Simulation summary

* Y₂ZrSb₃(100) surface in I4/mmm, No. 139, film 8.5 angstroms in thickness: DFT (r2SCAN) mean density of states in a window of roughly ±0.2 eV centred on E_F 0.433 states/eV per atom
* ZrTiMo₂C₄(010) surface in C2/m, No. 12, film 4.6 angstroms in thickness: DFT (PBEsol) mean density of states in a window of roughly ±0.2 eV centred on E_F 0.427 states/eV per atom
* Ru₂Rh in P3̄m1, No. 164: DFT (r2SCAN) mean density of states in a window of roughly ±0.2 eV centred on E_F 0.967 states/eV per atom
* BaCo₂Ge₂(100) surface in I4/mmm, No. 139, film 4.0 angstroms in thickness: DFT (r2SCAN) mean density of states in a window of roughly ±0.2 eV centred on E_F 0.566 states/eV per atom, largest on-site spin moment 1.185 Bohr magnetons